DFT results

F-43m GaAs with [Hg_Ga] = 1.4×10²¹ cm⁻³ (6.25% of Ga sites) (neutral dopants arranged periodically, fixed undoped r2SCAN cell, without spin-orbit interaction) was studied in TASK on r2SCAN geometries (remark: not checked against measurements), where its rms hole–impurity matrix element times supercell volume at momentum transfer 0.78 Å⁻¹, 0.29 eV from the band edge equals 130 eV Å³. Within LAK on r2SCAN geometries, GaAlAs2 (P-4m2) with Be on 12.5% of the Al sites (1.4×10²¹ cm⁻³) (ordered alloy, periodic array of neutral dopants, at the undoped r2SCAN lattice, no spin-orbit coupling) (remark: not checked against measurements) is found to have an rms hole–impurity matrix element times supercell volume at momentum transfer 0.78 Å⁻¹, 0.23 eV from the band edge of 33 eV Å³.